Simulation summary

gallium zinc oxide (amorphous, 5 Ga per 1 Zn), Zn atom (bonded to 4 O; 3.61 Å from the defect) at an O vacancy holding one H (charge -1; as H on metal; the missing O was bonded to 3 Ga; nearest metals Ga at 1.6 Å, Ga at 2.1 Å, Ga at 2.2 Å, Zn at 3.2 Å and Ga at 3.6 Å); LAK on r2SCAN geometries (remark: such values missed their lab check; a learned potential made the glass; metals trap two of the electrons); zinc-67 quadrupolar coupling C_Q: 15.7 MHz
cubic Y2O3, substitutional fluorine on the oxygen site paired with substitutional silicon on the yttrium site (F_O–Si_Y), charge -1, C1 symmetry, atom: the defect's F, with 3 Y and 1 O as neighbours; DFT-r2SCAN; Einstein wavenumber ν̃_E in the stiffest direction with the remaining atoms held fixed: 474 1/cm; second-highest vibrational wavenumber from the single-atom partial Hessian (all other atoms frozen): 255 1/cm; single-atom vibrational frequency in the softest direction with all other atoms frozen: 199 1/cm
amorphous GeSe2, one HF molecule, at one cell's lowest site, centred 3.03 Å from the nearest atom of the undisturbed glass, closest contact H to Se 2.18 Å; PBE0-D3(BJ) on r2SCAN+rVV10 geometries (remark: not checked against measurements; a learned potential made the glass); insertion energy (from the gas phase, negative when bound): -0.49 eV
bare (111)-oriented iridium surface, ordered monolayer of the amine C12H27N (R-NH2 → RNH2*, R = dodecyl), grafting density 4.49 molecules/nm², 2 per simulation cell; rev-vdW-DF2 (remark: this kind of calculation missed its lab check; such changes were mostly too negative); work-function modification Δϕ due to the coating: -3.44 eV
4H-SiC(0001), with one H on each top Si atom, etch step (*C)2Si(OH)2 + H2O(g) + H2O(g) → (*C)Si(OH)3 + *CH + H2O(g) (H2O breaking the Si-C back bond, with a second H2O as the proton's relay; once the site has reacted with 1 H2O), 0.98 nm² cell; RPBE//r2SCAN+rVV10 (remark: r2SCAN+rVV10 missed its lab check on barriers; a higher saddle may lie on the way; on the hexagonally stacked one of this polytype's two terraces); forward barrier from the adsorbed state: 3.19 eV; transition state energy E_TS referenced to the free reactants: 2.76 eV; activation energy of the reverse reaction starting from the adsorbed products: 2.98 eV
Ni(iPr-amd)2 adsorbed on Al/Ni-terminated NiAl(110) precovered with 2.4 CH3 per nm², 1.64 nm² cell, iPr-amd: N,N'-diisopropylacetamidinate; rev-vdW-DF2 (remark: this method missed its lab check on clean surfaces); adsorption energy ΔE_ads (exothermic negative): -2.44 eV
aqueous acid attack by H3O⁺ on cluster-modeled SiO2 (Si(OH)F2-OSiH3) with hydrolytic Si-O bond rupture, 1 additional explicit water molecule(s), etchant 1 mol/L, associative pathway; DLPNO-CCSD(T)/CBS//B3LYP-D4 plus ωB97M-V/SMD solvation (remark: this method missed its lab check; with so few waters the separated reactants lie too high, so the etchant seems too reactive); relative Gibbs energy of the pre-reactive complex (25 °C, separated reactants as zero): 29.8 kJ mol⁻¹; activation free energy from the separated reactants to the first transition state (Si–O bond formation) at 25 °C: 62.6 kJ mol⁻¹; relative free energy ΔG of the adduct IM1 at 25 °C (separated reactants taken as zero): 60.0 kJ mol⁻¹; free energy of the hydrogen-transfer transition state TS2 with respect to the isolated reactants at 25 °C: 105.2 kJ mol⁻¹; ΔG(IM2) relative to isolated reactants (adduct, T = 25 °C): 83.9 kJ mol⁻¹; Gibbs free energy change from the isolated reactants to the third transition state (coupled Si-O cleavage and H transfer) at 25 °C: 86.7 kJ mol⁻¹
AgSbP2Se6 monolayer, CuInP2S6 structure type, downward-pointing dipole, relaxed from a polar starting structure; PBEsol with spin-orbit coupling (remark: not checked against measurements); valence band maximum at 0.50 of the way from Γ to M relative to the upper vacuum level: -5.254 eV; conduction band edge at Γ with respect to the vacuum level above the slab: -4.060 eV
bilayer of GaSe-type GaInS2 (S-In-Ga-S from the bottom) on GaSe-type GaInS2 (S-Ga-In-S from the bottom) sliding from AbbA BccB to AbbA CaaC stacking, registry given bottom first, anions in caps; optB86b-vdW (remark: not checked against measurements); shear domain wall energy (Frenkel-Kontorova model): 0.645 eV/nm; tensile domain wall energy (Frenkel-Kontorova model): 1.061 eV/nm; tensile DW width (FK model): 6.34 nm
SiO2(101) (α-cristobalite, 4.9 single silanols/nm²), band of the symmetric C-H stretch of CH3 bonded to Si (3 modes per cell) at the reacting site before the step O-SiMe3* + SiH2Cl2 → O-SiH2Cl* + SiMe3Cl (earlier: SiMe3(NMe2) binds at O-H and loses NMe2 as HNMe2), A_cell = 1.6 nm²; r2SCAN+rVV10 (remark: such values missed their lab check in r2SCAN+rVV10); intensity-weighted band center in the harmonic approximation: 3008 1/cm; anharmonic vibrational frequency in the Morse approximation: 2882 1/cm; harmonic wavenumber after deuteration (H → D): 2162 1/cm
the reaction Hf(NH)Cl3* → Hf(NH)Cl2* + Cl* on Hf/N-terminated HfN(100); RPBE//rev-vdW-DF2; energy barrier for the surface reaction from the adsorbed initial state: 0.84 eV
SrTiO3 (amorphous), reaction Sr-O + NH3 → Sr-NH2 + H-O of one molecule with one Sr-O bond, for cleavage of one typical Sr–O bond of length 2.5 Å, Sr center bound to 8 O, departing O bound to 1 Ti and 3 Sr, angles at O of 94°, 106° and 114° to the bond; PBE0-D3(BJ) on r2SCAN+rVV10 geometries (remark: not checked against measurements; a learned potential made the glass; other bonds change too; the search is unsure in glasses with a metal); energy of the molecular precursor state relative to the gas-phase molecule plus the empty glass: 0.77 eV